Computed values

## tetragonal IRb (I4/mcm)
PBE results
volumetric mass density: 2.42 g/cc
energy above the convex hull of competing phases: 49 meV atom⁻¹
atomisation energy per atom: 2.51 eV per atom
expt.: IRb (Fm-3m): cohesive energy = 2.7 eV per atom; IRb (cubic, Fm-3m): density = 3.55 g/cm³ (298 K)

## orthorhombic B4Cr4HNi (Imm2)
r²SCAN results
volumetric mass density: 6.39 g/cc
atomisation energy per atom: 4.87 eV per atom
total DOS at the Fermi energy: 0.44 per eV per atom

## rhombohedral I6Li2Te (R-3)
optB86b-vdW results
volumetric mass density: 4.83 g/cc
energy above the convex hull of competing phases: -30 meV atom⁻¹

## rhombohedral Se4SnSr3 (R3m)
r2SCAN+rVV10 results
volumetric mass density: 4.81 g/cc
energy above the convex hull of competing phases: 4 meV atom⁻¹
atomisation energy per atom: 4.42 eV per atom

## rhombohedral I6TiZr2 (R-3m)
r2SCAN+rVV10 results
volumetric mass density: 5.85 g/cc
energy above the convex hull of competing phases: 31 meV atom⁻¹
atomisation energy per atom: 3.82 eV per atom

## orthorhombic Cl5Na4Tl (Cmcm)
r2SCAN+rVV10 results
volumetric mass density: 3.34 g/cc
atomisation energy per atom: 3.28 eV per atom

## tetragonal Ac2CdO2S2 (P-4m2)
r²SCAN results
volumetric mass density: 7.05 g/cc
atomisation energy per atom: 5.47 eV per atom

## trigonal As2Na4O3Si2 (P321)
r²SCAN results
volumetric mass density: 2.84 g/cc
energy above the convex hull of competing phases: 3 meV atom⁻¹
atomisation energy per atom: 4.15 eV per atom